Computed values

According to harmonic transition-state theory on r2SCAN+rVV10//rev-vdW-DF2, the surface reaction SiF4_ads → SiF3_ads + F_ads on single-crystal Mo(110) (remark: the same calculation in rev-vdW-DF2 missed its lab check on barriers; the saddle is mainly another motion than the bond's breaking) has a log10 of the forward rate constant in s⁻¹ (200 °C) of 11.2, a log10 of the forward rate constant in s⁻¹ (300 °C) of 11.3, a log10 of the forward rate constant in s⁻¹ (400 °C) of 11.4, a log10 of the backward rate constant in s⁻¹ (300 °C, per site at unit coverages) of 2.5 and a log10 of the reaction probability per collision from the gas (300 °C) of -0.9.

At the harmonic transition-state theory on optB88-vdW//rev-vdW-DF2 level, the reaction Al(Me-amd)(CH3)* → Al(Me-amd)* + CH3* on Rh(111) (Me-amd: N,N'-dimethylacetamidinate) (remark: the same calculation in rev-vdW-DF2 missed its lab check on barriers; no saddle, as the path falls straight to the products) shows a log10 of the forward rate constant in s⁻¹ (200 °C) of 8.2, a log10 of the forward rate constant in s⁻¹ (300 °C) of 9.5, a log10 of the forward rate constant in s⁻¹ (400 °C) of 10.4 and a log10 of the backward rate constant in s⁻¹ (300 °C, per site at unit coverages) of 10.4.

According to harmonic transition-state theory on rev-vdW-DF2, the reaction cyclo[C(CHC)CH(O)CHCCHCH]* + O* → cyclo[C(CHC)CH(O)CHCCCH]* + OH* on Ru(10-11) (remark: this method missed its lab check on barriers) has a log10 of the forward rate constant in s⁻¹ (200 °C, per site at unit coverages) of -6.6, a log10 of the forward rate constant in s⁻¹ (300 °C, per site at unit coverages) of -3.1, a log10 of the forward rate constant in s⁻¹ (400 °C, per site at unit coverages) of -0.7 and a log10 of the backward rate constant in s⁻¹ (300 °C, per site at unit coverages) of 1.6.

At the harmonic transition-state theory on optB88-vdW//rev-vdW-DF2 level, the surface step Ir(CH2CHCH2)3* + O* → Ir(CH2CHCH2)2(CH2CCH2)* + OH* on the (111) face of iridium (remark: the same calculation in rev-vdW-DF2 missed its lab check on barriers; a lower path, on which other bonds change too, may exist) shows a log10 of the forward rate constant in s⁻¹ (200 °C, per site at unit coverages) of 2.1, a log10 of the forward rate constant in s⁻¹ (300 °C, per site at unit coverages) of 4.1, a log10 of the forward rate constant in s⁻¹ (400 °C, per site at unit coverages) of 5.4 and a log10 of the backward rate constant in s⁻¹ (300 °C, per site at unit coverages) of -16.8.

According to harmonic transition-state theory on rev-vdW-DF2, I atom transfer from adsorbed SiCl3I to the Si-terminated C54-TiSi2(111) surface, leaving SiCl3* (remark: this method missed its lab check on barriers) has a log10 of the forward rate constant in s⁻¹ (200 °C) of 10.5, a log10 of the forward rate constant in s⁻¹ (300 °C) of 10.8, a log10 of the forward rate constant in s⁻¹ (400 °C) of 11.1, a log10 of the backward rate constant in s⁻¹ (300 °C, per site at unit coverages) of 0.6 and a log10 of the reaction probability per collision from the gas (300 °C) of -2.3.

According to harmonic transition-state theory on RPBE//rev-vdW-DF2, the elementary step Ti(HBr)(NH2)* → Ti(NH2)* + HBr* on TiN(100) with mixed N/Ti termination (remark: freeing the products takes more than this barrier; a reactant or product has no intact minimum) has a log10 of the forward rate constant in s⁻¹ (200 °C) of 7.1, a log10 of the forward rate constant in s⁻¹ (300 °C) of 8.0 and a log10 of the forward rate constant in s⁻¹ (400 °C) of 8.7.